compound & space group & theory & total magnetic moment per atom [μB/atom] \\
\hline
Li$_2$ThPt$_2$ & R-3m & r2SCAN & 0.00 \\
YMoO3 & Pnma & r2SCAN & 0.00 \\
MnPtSO$_6$ & P-31c & r²SCAN+U & 0.00 \\
LuPt5 & Cmmm & r2SCAN & 0.00 \\
Sc$_4$TeS$_5$ & C2/m & r2SCAN & 0.00 \\
LuPdSn & P-62m & PBEsol & 0.00 \\
ScNiGe & Pnma & r2SCAN & 0.00 \\
Sc$_4$Mg$_3$Cu & P4/mmm & vdW-DF-cx & 0.00 \\